First-principles data

- AlB3N2As2 in P3m1: rev-vdW-DF2 ΔH_f -0.13 eV/atom
- ZrTiH4 in C2/m: MACE-MPA-0 (machine-learned potential) (remark: doubtful) ΔH_f -0.57 eV/atom
- Ga3PAs2 in Cm: SevenNet-0 (machine-learned potential) ΔH_f -0.37 eV/atom
- TaSe2, ultrathin sheet: AM05 ΔH_f -0.79 eV/atom
- Cu6InBi in Pmm2: DFT-PBE ΔH_f 0.09 eV/atom
- HgVAl4Se8 in F-43m: PET-OMat-S (machine-learned potential) ΔH_f -0.64 eV/atom
- ordered MoSSe0.5Te0.5 in P3m1: PBE+D3(BJ) ΔH_f -0.71 eV/atom
- AgSbTi2O6 in R3: optB88-vdW ΔH_f -2.40 eV/atom
- HfSSe in P3m1: r2SCAN+rVV10 (remark: doubtful: it includes the strain energy of another functional's geometry) ΔH_f -1.72 eV/atom
- RuCoNi2 in F-43m: SevenNet-l3i5 (machine-learned potential) ΔH_f 0.18 eV/atom
- ordered Sn0.25Ge0.375Si0.375 in Cm: vdW-DF-C09 (remark: doubtful: it includes the strain energy of another functional's geometry) ΔH_f 0.08 eV/atom
- CaCuO2 in P4/mmm: DFT-PBE ΔH_f -1.74 eV/atom